compound, case, theory, remark, result
amorphous HfO₂ with 6.7 OH/nm², "reaction [C6H6N]* + Ru(EtCp)2 → EtCp* + [C6H6N]Ru(EtCp) (Ru(EtCp)2 = bis(ethylcyclopentadienyl)ruthenium) at a full inhibitor layer of aniline (bound by aniline + OH* → C6H6N* + H2O; 4.2 per nm²), 10 Pa gas pressure, 1.19 nm² cell", transition-state theory on r²SCAN+rVV10, "not checked against measurements; from a constrained structure, not a true saddle; one patch of a glass that a learned potential made; the final products' energy is unknown; with estimated vibrations", "log10 of the net rate per site in s⁻¹ at 150 °C, ignoring competing reactions -61.9; log10 of the net rate per site in s⁻¹ at 250 °C, ignoring competing reactions -50.4; log10 of the net rate per site in s⁻¹ at 350 °C, ignoring competing reactions -42.6"
amorphous SiO₂ with 4.1 OH/nm², "reaction O-H* + SiH3Cl → O-SiH2Cl* + H2, 10 Pa gas pressure, 1.45 nm² cell", transition-state theory on rev-vdW-DF2//r²SCAN+rVV10, this method missed its lab check on sticking probabilities; one patch of a glass that a learned potential made; the slab has a lower form; with estimated vibrations, "log10 of the net rate per site in s⁻¹ at 150 °C, ignoring competing reactions -8.1; log10 of the net rate per site in s⁻¹ at 250 °C, ignoring competing reactions -6.5; log10 of the net rate per site in s⁻¹ at 350 °C, ignoring competing reactions -5.3; log10 of the net rate per site in s⁻¹ at 450 °C, ignoring competing reactions -4.5"
bare platinum(111), "reaction HfCl4 → HfCl3* + Cl* at a full inhibitor layer of bis(dimethylamino)dimethylsilane (bound by SiMe2(NMe2)2 → SiC6H17N2* + ½ H2; 1.2 per nm²), 10 Pa gas pressure, 1.67 nm² cell", transition-state theory on r²SCAN+rVV10, "not checked against measurements; the product can fall back, so it assumes a further step that takes 1 s; with estimated vibrations", "log10 of the net rate per site in s⁻¹ at 150 °C, ignoring competing reactions -3.9; log10 of the net rate per site in s⁻¹ at 250 °C, ignoring competing reactions -3.0; log10 of the net rate per site in s⁻¹ at 350 °C, ignoring competing reactions -2.3"
bare copper(111), "reaction HfCp(NMe2)3 → Hf(C5H5)(NMe2)2* + NMe2* (HfCp(NMe2)3 = (cyclopentadienyl)tris(dimethylamido)hafnium) at a full inhibitor layer of pyridine (bound by pyridine → C5H4N* + ½ H2; 4.7 per nm²), less one molecule per cell,, 10 Pa gas pressure, 1.48 nm² cell", transition-state theory on r²SCAN+rVV10, "not checked against measurements; from a constrained structure, not a true saddle; the final products' energy is unknown; with estimated vibrations", "log10 of the net rate per site in s⁻¹ at 150 °C, ignoring competing reactions -32.5; log10 of the net rate per site in s⁻¹ at 250 °C, ignoring competing reactions -27.3; log10 of the net rate per site in s⁻¹ at 350 °C, ignoring competing reactions -23.8"
bare Ru(0001), "reaction Hf(NMe2)4 → C8H23HfN4* + H* (by C-H scission; Hf(NMe2)4 = tetrakis(dimethylamido)hafnium) at a full inhibitor layer of hexafluoroacetylacetone (enol) (bound by Hhfac → C5HO2F6* + ½ H2; 2.5 per nm²), 1.57 nm² cell, gas at 10 Pa", transition-state theory on r²SCAN+rVV10, "not checked against measurements; a product has no bond to the surface, and might desorb; assumes that the H is carried off; the inhibitors move aside, over an unknown barrier; with estimated vibrations", "log10 of the net rate per site in s⁻¹ at 150 °C, ignoring competing reactions -4.8; log10 of the net rate per site in s⁻¹ at 250 °C, ignoring competing reactions -5.2; log10 of the net rate per site in s⁻¹ at 350 °C, ignoring competing reactions -5.4"
amorphous Ta2O5 with 4.7 OH per nm², "reaction Ru(tmm)(CO)3 → Ru(tmm)(CO)2* + CO (Ru(tmm)(CO)3 = tricarbonyl(trimethylenemethane)ruthenium) at a full inhibitor layer of trimethoxy(propyl)silane (bound by Si(nPr)(OMe)3 + H* → SiC5H13O2* + CH4O; 1.6 per nm²), 1.27 nm² cell, gas at 10 Pa", transition-state theory on r²SCAN+rVV10, not checked against measurements; an unconfirmed saddle; one patch of a glass that a learned potential made; the slab has a lower form; with estimated vibrations, "log10 of the net rate per site in s⁻¹ at 150 °C, ignoring competing reactions -13.6; log10 of the net rate per site in s⁻¹ at 250 °C, ignoring competing reactions -11.1; log10 of the net rate per site in s⁻¹ at 350 °C, ignoring competing reactions -9.5"
bare tungsten(110), "reaction Mo(CO)6 → Mo(CO)5* + CO* at a full inhibitor layer of CF3COOH (bound by CF3COOH → C2OF3* + O* + ½ H2; 3.4 per nm²), 10 Pa gas pressure, 1.48 nm² cell", transition-state theory on optB88-vdW//r²SCAN+rVV10, "not checked against measurements; a higher saddle may lie on the way; the inhibitors move aside, over an unknown barrier; the product can fall back, so it assumes a further step that takes 1 s; with estimated vibrations", "log10 of the net rate per site in s⁻¹ at 150 °C, ignoring competing reactions -14.5; log10 of the net rate per site in s⁻¹ at 250 °C, ignoring competing reactions -14.7; log10 of the net rate per site in s⁻¹ at 350 °C, ignoring competing reactions -14.8"
amorphous Al₂O₃ with 7.2 OH/nm², "reaction O-H* + MoO2Cl2 → O-MoO2Cl* + HCl at a full inhibitor layer of 2,2,6,6-tetramethyl-3,5-heptanedione (enol) (bound by Hthd + OH* → C11H19O2* + H2O; 1.8 per nm²), less one molecule per cell,, 10 Pa gas pressure, 1.11 nm² cell", transition-state theory on r²SCAN+rVV10, not checked against measurements; one patch of a glass that a learned potential made; the slab has a lower form; with estimated vibrations, "log10 of the net rate per site in s⁻¹ at 250 °C, ignoring competing reactions 4.2; log10 of the net rate per site in s⁻¹ at 400 °C, ignoring competing reactions 4.2; log10 of the net rate per site in s⁻¹ at 550 °C, ignoring competing reactions 4.1"
bare Mo(110), "reaction Ru(chd)(CO)3 → Ru(CO)3* + chd* (Ru(chd)(CO)3 = tricarbonyl(1,3-cyclohexadiene)ruthenium), 1.12 nm² cell, gas at 10 Pa", transition-state theory on rev-vdW-DF2//r²SCAN+rVV10, "this method missed its lab check on sticking probabilities; crowded by its periodic images; from a constrained structure, not a true saddle; with estimated vibrations", "log10 of the net rate per site in s⁻¹ at 150 °C, ignoring competing reactions 2.0; log10 of the net rate per site in s⁻¹ at 250 °C, ignoring competing reactions 3.8; log10 of the net rate per site in s⁻¹ at 350 °C, ignoring competing reactions 3.8; log10 of the net rate per site in s⁻¹ at 450 °C, ignoring competing reactions 3.5"
"amorphous Si₃N₄ film surface with NH₂ and NH site densities of 4.3 and 4.3 nm⁻², respectively", "reaction N-H* + Ru(tmm)(CO)3 → N-Ru(CO)3(tmm·H)* (Ru(tmm)(CO)3 = tricarbonyl(trimethylenemethane)ruthenium) at a full inhibitor layer of dichlorodimethylsilane (bound by SiMe2Cl2 + H* → SiC2H6Cl* + HCl; 2.6 per nm²), less one molecule per cell,, 10 Pa gas pressure, 1.16 nm² cell", transition-state theory on HSE06-D3(BJ)//r²SCAN+rVV10, "not checked against measurements; from a constrained structure, not a true saddle; its edge-sharing tetrahedra may be unusually reactive; one patch of a glass that a learned potential made; the product can fall back, so it assumes a further step that takes 1 s; the slab has a lower form; the true top may be higher; with estimated vibrations", "log10 of the net rate per site in s⁻¹ at 150 °C, ignoring competing reactions -14.0; log10 of the net rate per site in s⁻¹ at 250 °C, ignoring competing reactions -13.9; log10 of the net rate per site in s⁻¹ at 350 °C, ignoring competing reactions -13.9"
"TiN(111), with a full layer of O in the places of the next N, and H on one O in three", "reaction pyridine → C5H4N* + H* (by C-H scission), 0.93 nm² cell, gas at 10 Pa", transition-state theory on r²SCAN+rVV10, "this method missed its lab check on sticking probabilities; from a constrained structure, not a true saddle; with estimated vibrations", "log10 of the net rate per site in s⁻¹ at 150 °C, ignoring competing reactions -35.5; log10 of the net rate per site in s⁻¹ at 250 °C, ignoring competing reactions -28.7; log10 of the net rate per site in s⁻¹ at 350 °C, ignoring competing reactions -24.1; log10 of the net rate per site in s⁻¹ at 450 °C, ignoring competing reactions -21.1"
"hydroxylated monoclinic ZrO2(-111), with 4.5 bridging OH per nm²", "reaction O-H* + MoCl5 → O-MoCl4* + HCl at a full inhibitor layer of aniline (bound by aniline + OH* → C6H6N* + H2O; 2.3 per nm²), less one molecule per cell,, 1.33 nm² cell, gas at 10 Pa", transition-state theory on optB88-vdW//r²SCAN+rVV10, not checked against measurements; its electronic state is in doubt; with estimated vibrations, "log10 of the net rate per site in s⁻¹ at 250 °C, ignoring competing reactions 4.1; log10 of the net rate per site in s⁻¹ at 400 °C, ignoring competing reactions 4.1; log10 of the net rate per site in s⁻¹ at 550 °C, ignoring competing reactions 4.0"
"Si(100)-(2×1), with one H on each dimer atom", "reaction Hf(MeCp)2Me2 → Hf(MeCp)2Me* + Me* (opening one of the surface's Si-Si bonds; Hf(MeCp)2Me2 = dimethylbis(methylcyclopentadienyl)hafnium), 1.18 nm² cell, gas at 10 Pa", transition-state theory on optB88-vdW//r²SCAN+rVV10, "r2SCAN+rVV10 missed its lab check on sticking probabilities; a lower path may exist; a structure isn't fully relaxed; crowded by its periodic images; the product can fall back, so it assumes a further step that takes 1 s; with estimated vibrations", "log10 of the net rate per site in s⁻¹ at 150 °C, ignoring competing reactions -15.2; log10 of the net rate per site in s⁻¹ at 250 °C, ignoring competing reactions -12.7; log10 of the net rate per site in s⁻¹ at 350 °C, ignoring competing reactions -11.3; log10 of the net rate per site in s⁻¹ at 450 °C, ignoring competing reactions -11.6"